Computed values

Task: estimate the GW (G₀W₀@PBE) result for 2H-copper indium oxide (-1.2% (0001) biaxial strain).
Answer: calculated lowest direct bandgap 1.965 eV